Calculated properties

We ran GGA-PBEsol on a palladium atom occupying a copper lattice site (PdCu) in orthorhombic Al8CuPtRh2 [C222, no. 21] (1 of 4 replaced) and found that its density of states within about 0.4 eV of the Fermi energy is 0.413 states/eV per atom.